1. MgBeSi₂P₄ (I4̄, No. 82): HSE12 (remark: doubtful: the cell and its end members may not have kept one structure) energy of mixing from MgSiP2 and BeSiP2 in the I-42d structure 56.28 meV/atom